- bare TiN(100), reaction [C2H6N]* + RuCpEt(CO)2 → [C2H6N]Ru(C5H5)Et(CO)* + CO (RuCpEt(CO)2 = dicarbonyl(cyclopentadienyl)(ethyl)ruthenium) at a full inhibitor layer of bis(dimethylamino)dimethylsilane (bound by SiMe2(NMe2)2 → SiC4H12N* + C2H6N*; 1.1 per nm²), less one molecule per cell,, 1.78 nm² cell: rev-vdW-DF2//r2SCAN+rVV10 (remark: not checked against measurements) ΔE, separated reactants → adsorbed products 1.31 eV, overall reaction energy, separated reactants to separated products 1.17 eV
- amorphous SiO2 (4.1 OH per nm²) after chemisorption of cyclopentadienylcobalt dicarbonyl as O-Co(CO)2* at O-H* sites with release of CpH, H2 adsorbed, 1.45 nm² cell, gas at 10 Pa: transition-state theory on ωB97M-V//r2SCAN+rVV10 (remark: not checked against measurements; one patch of a glass that a learned potential made; the precursor's own reaction is doubtful; the slab has a lower form) lg θeq for molecular adsorption at 250 °C, with no reactions considered -7.1
- amorphous HfO2 with 6.7 OH per nm², reaction O-H* + HfCl4 → O-HfCl3* + HCl at a full inhibitor layer of methanethiol (bound by MeSH + OH* → CH3S* + H2O; 3.3 per nm²), less one molecule per cell,, 1.19 nm² cell: HSE06-D3(BJ)//r2SCAN+rVV10 (remark: not checked against measurements; one patch of a glass that a learned potential made) overall reaction energy, separated reactants to separated products -0.74 eV
- clean (110) facet of W, reaction Hf(NMe2)4 → Hf(NMe2)3* + NMe2* (Hf(NMe2)4 = tetrakis(dimethylamido)hafnium) at a full inhibitor layer of imidazole (bound by imidazole → C3H3N2* + ½ H2; 6.1 per nm²), less one molecule per cell,, 1.48 nm² cell, gas at 10 Pa: transition-state theory on optB88-vdW//r2SCAN+rVV10 (remark: not checked against measurements; the inhibitors move aside, over an unknown barrier; with estimated vibrations) log10 of the first-order rate constant for reaction of the adsorbed species, in s⁻¹, at 250 °C -21.7
- bare Ru(0001), reaction Ru(tmm)(CO)3 → Ru(tmm)(CO)2* + CO* (Ru(tmm)(CO)3 = tricarbonyl(trimethylenemethane)ruthenium) at a full inhibitor layer of 1-hexene (bound by BuCHCH2 → C6H11* + ½ H2; 4.4 per nm²), 1.57 nm² cell: optB88-vdW//r2SCAN+rVV10 (remark: not checked against measurements; the inhibitors move aside, over an unknown barrier) ΔE, separated reactants → adsorbed products 0.02 eV